DFT results

Q: What does rev-vdW-DF2 give for TaNiGe2 (space group I4/mmm)?
A: The volume is 15 Å3/atom.

Q: What does PET-OMat-S+D3(BJ) (machine-learned potential) give for Al2NP (space group R3m) (-2.25% uniaxial strain along [0001], other dimensions held) (remark: without LO-TO splitting)?
A: The highest Γ-point phonon frequency is 677 cm-1.

Q: What does PET-MAD-S 1.6 (machine-learned potential) give for Pb3PtS8 (lead platinum sulfide) (space group R-3m)?
A: The Hill shear modulus is 21.36 GPa, the Young's modulus (Voigt–Reuss–Hill average) is 53.98 GPa, the C11 is 61.71 GPa, the C12 is 20.49 GPa, the C13 is 22.14 GPa and the C33 is 96.20 GPa.

Task: estimate the LDA result for CaPd2Ge2 (calcium palladium germanide) (space group I4/mmm).
Answer: DOS near E_F (about ±0.2 eV) 0.512 states/eV per atom